Calculated properties

crystal	space group	system	method	remark	result	measured
Mg<sub>6</sub>Y<sub>2</sub>Zr	P6/mmm	(10-10) slab, film thickness 7.7 Å	DFT-PBEsol	-	D(E) averaged from about 0.2 eV below to about 0.2 eV above E<sub>F</sub> 1.243 states/eV per atom	-
Mg<sub>4</sub>Pt<sub>5</sub>Cu	P4/mmm	neutral Cu<sub>Mg</sub> (site 1 of 2), supercell size: 40 atoms, reference: pure elements	DFT-PBEsol	-	energy of formation 1.36 eV	-
HfAu2Al	P63/mmc	(10-10) surface, 7.6 Å film	BEEF-vdW	doubtful	D(E) averaged from about 0.2 eV below to about 0.2 eV above E<sub>F</sub> 0.573 states/eV per atom	-
Sc<sub>3</sub>Au<sub>2</sub>Al<sub>3</sub>Zn	Cm	-	MACE-MPA-0 (machine-learned potential)	-	compression modulus 85 GPa	-
15R-SiC	R3m	-	DFT-r2SCAN	-	unit-cell parameter a 3.078 Å; length of lattice vector c 37.77 Å	a = 3.08, c = 37.801 Å (15R)
CaCoS<sub>2</sub>O<sub>8</sub>	C2/m	neutral Cu<sub>i</sub>, cell size N<sub>atoms</sub> = 36	DFT-HSE06	-	calculated occupied-unoccupied gap 0.306 eV; net magnetic moment of the simulation cell (spin only) 8 μ_B; largest on-site spin moment 2.707 μ_B	-
In<sub>2</sub>GaAsSb<sub>2</sub>	I-4m2	neutral Ga<sub>Sb</sub>, cell size N<sub>atoms</sub> = 30	DFT-r2SCAN	-	mean outward relaxation of the nearest neighbours around the defect -0.164 Å; largest displacement of a host atom 0.256 Å	-
Ta<sub>4</sub>CoP	P4/mcc	(101) slab, film thickness 7.7 Å	BEEF-vdW	doubtful: it includes the strain energy of another functional's geometry	surface energy γ 2.63 J m⁻²	-
Ti<sub>2</sub>Au	I4/mmm	(001) slab, film thickness 11.1 Å	DFT-r2SCAN	-	surface energy γ 2.95 J m⁻²	-
SrYSe<sub>2</sub>F	P4/nmm	(100) slab, film thickness 4.1 Å	DFT-HSE06	-	EA 3.26 eV	-
CrPd<sub>14</sub>Ag	P4/mmm	-	DFT-PBEsol	-	unit-cell parameter a 5.492 Å; length of lattice vector c 7.720 Å	-
CsCl-type RhIn	-	Nb<sub>Rh</sub>, sublattice concentration 1/16	DFT-r2SCAN	-	energy of substitution 1.93 eV	-
Cr<sub>4</sub>TiSe<sub>8</sub>	P-3m1	Te<sub>Se</sub> (4-fold site), sublattice concentration 1/16	DFT-HSE06	-	energy of substitution 0.63 eV	-
BaVAsO<sub>6</sub>	P312	-	WC	-	conduction-band effective mass 1.01 m_e	-
RhAg<sub>3</sub>Zn<sub>4</sub>	P4/mmm	(110) slab, film thickness 10.8 Å	HISS	doubtful	D(E) averaged from about 0.2 eV below to about 0.2 eV above E<sub>F</sub> 0.247 states/eV per atom	-
Mo3Ir	Pm-3n	Rh substituting for Ir, 1 in 8	DFT-PBEsol	-	energy of substitution 0.35 eV	-
Ti<sub>4</sub>SiC<sub>2</sub>Sb	P-6m2	neutral Va<sub>Sb</sub>, supercell size: 32 atoms, reference: pure elements	DFT-HSE06	doubtful: it includes the strain energy of another functional's geometry	energy of formation 0.66 eV	-
W<sub>2</sub>CrSe<sub>4</sub>Te<sub>2</sub>	P3m1	As<sub>Se</sub> (site 1 of 4), sublattice concentration 1/16	rVV10	doubtful	net magnetic moment of the simulation cell (spin only) 0.134 μ_B; largest on-site spin moment 1.699 μ_B	-
Ni<sub>2</sub>SeS<sub>3</sub>	-	two-dimensional structure	DFT-HSE06	-	EA 4.99 eV	-
NiCuTe	-	slab cut parallel to the (001) plane, approximately 12 Å thick, indexed in the ordered unit cell, with Ag on the outermost Cu sites	DFT (LDA)	-	WF 4.30 eV	-
La<sub>2</sub>Pd<sub>4</sub>Sb<sub>3</sub>As	P-4m2	neutral Pd<sub>Sb</sub> (5-fold site), supercell size: 30 atoms, reference: pure elements	DFT-r2SCAN	-	energy of formation 2.28 eV	-
hexagonal Ni<sub>3</sub>Sn	-	(10-10) slab, film thickness 4.5 Å	DFT-PBEsol	-	D(E) averaged from about 0.2 eV below to about 0.2 eV above E<sub>F</sub> 1.689 states/eV per atom	-
Zr<sub>2</sub>V<sub>3</sub>Ir	P6<sub>3</sub>/mmc	-	vdW-DF-C09	doubtful: it includes the strain energy of another functional's geometry	formation energy -0.43 eV atom⁻¹	-
Ca<sub>4</sub>MgAg<sub>3</sub>	P4/mmm	neutral O<sub>i</sub>, cell size N<sub>atoms</sub> = 32	r2SCAN+D3(BJ)-ATM	-	D(E) averaged from about 0.4 eV below to about 0.4 eV above E<sub>F</sub> 0.656 states/eV per atom	-
MgTi<sub>2</sub>Nb	P4/mmm	(110) slab, film thickness 4.7 Å	DFT-r2SCAN	-	WF 3.91 eV	-
RhAsP	P21/c	-	LAK	-	harmonic mean of the directional hole effective masses 0.276 m_e	-
LaYPt<sub>2</sub>	Amm2	(010) slab, film thickness 5.7 Å	DFT-HSE06	-	calculated energy band gap 0.00 eV	-
Pd<sub>4</sub>Cu	Fmmm	-	EAM (force field)	-	elastic modulus C<sub>44</sub> 73.22 GPa; Voigt-Reuss-Hill Poisson ratio ν<sub>VRH</sub> 0.376; polycrystalline longitudinal sound velocity 4.600 km s⁻¹; transverse sound velocity v<sub>t</sub> of the polycrystalline aggregate 2.054 km s⁻¹; Debye temperature (elastic) 284.6 K	-
In<sub>3</sub>GaTeSe<sub>3</sub>	Pm	-	r2SCAN+D3(BJ)	-	calculated energy band gap 0.59 eV	-
Nb<sub>2</sub>CN	Imm2	(100) slab, film thickness 4.5 Å	PET-OMAD-S (machine-learned potential)	-	surface energy γ 2.82 J m⁻²	-
Ti<sub>2</sub>In<sub>2</sub>N	R-3m	(11-20) slab, film thickness 9.4 Å	DFT-HSE06	doubtful: it includes the strain energy of another functional's geometry	surface energy γ 1.26 J m⁻²	-
CsO<sub>3</sub>Cl	R3m	(11-20) slab, film thickness 12.7 Å	HSE06@PBE	-	calculated energy band gap 6.61 eV	-